Calculated properties

a-InGaZnO4, In atom (bonded to 6 O; 3.72 Å from the defect) at an O vacancy holding one H (charge +1; as H on metal; the missing O was bonded to 3 In and 1 Zn; nearest metals Zn at 2.1 Å, In at 2.1 Å, In at 2.6 Å, In at 2.8 Å and Ga at 3.0 Å)
functional: HSE06 on r²SCAN geometries
remark: such values missed their lab check, which had only other elements; a learned potential made the glass; the structure isn't a minimum in HSE06
quadrupole coupling C_Q of ¹¹⁵In: 227 MHz